DFT results

Compound & Space group & Case & Functional & Remark & Result \\
\hline
PtCu2Al & I-4m2 & - & PBEsol & - & density of states within about 0.2 eV of the Fermi energy 0.330 states/eV per atom; mean Fermi speed 7.883 10⁵ m/s; G_VRH 58.03 GPa; VRH Young's modulus 157.8 GPa; c11 229.6 GPa; c12 156.8 GPa \\
U2Rh2In & #127 & - & PBEsol & - & density of states within about 0.2 eV of the Fermi energy 2.304 states/eV per atom; spin polarisation near the Fermi level 49.90 %; max. atomic spin moment ms 1.176 μB \\
NiAg2Al4 & #107 & - & PBEsol & - & density of states within about 0.2 eV of the Fermi energy 0.400 states/eV per atom \\
Pd3Ni (100) surface & #139 & 5.7-Å-thick slab & HSE03 & doubtful: the cells may be in different spin or electronic states, so their differences needn't come from the stated change & density of states within about 0.2 eV of the Fermi energy 0.397 states/eV per atom; spin polarisation near the Fermi level -41.62 %; max. atomic spin moment ms 1.536 μB \\
Hf2Ti3Ge4 (010) surface & #14 & 6.8-Å-thick slab & HSE06 & - & density of states within about 0.2 eV of the Fermi energy 0.570 states/eV per atom \\
TiNb2N3 (11-20) surface & #187 & 5.8-Å-thick slab & r2SCAN & - & density of states within about 0.2 eV of the Fermi energy 0.547 states/eV per atom \\
ScZnIn & P63mc & (11-20) surface, 6.7 Å film & HISS & - & density of states within about 0.2 eV of the Fermi energy 0.507 states/eV per atom \\
CoCu & #166 & - & LDA & - & density of states within about 0.2 eV of the Fermi energy 0.569 states/eV per atom; mean Fermi speed 4.746 10⁵ m/s; spin polarisation near the Fermi level -45.85 %; max. atomic spin moment ms 1.630 μB \\
Y8Ag2Ga & - & (100) surface slab, thickness t ≈ 8 Å (ordered-cell indices), Li substitution at the outermost Ag sites & r2SCAN & - & density of states within about 0.2 eV of the Fermi energy 1.226 states/eV per atom \\
WPtCu & P4/nmm & - & vdW-DF & - & density of states within about 0.2 eV of the Fermi energy 0.441 states/eV per atom \\
NbVMn2 (110) surface & #123 & 8.3-Å-thick slab & PBEsol & doubtful & density of states within about 0.2 eV of the Fermi energy 0.831 states/eV per atom; spin polarisation near the Fermi level -12.74 %; max. atomic spin moment ms 1.158 μB \\
BaPdCuSb2 (100) surface & #129 & 4.7-Å-thick slab & r2SCAN & doubtful & density of states within about 0.2 eV of the Fermi energy 0.404 states/eV per atom \\